{"formula": "Ra2CeS4", "sg": "Pbam", "xc": "r²SCAN+rVV10", "energy separation ΔE to the next valence band [eV]": 0.00}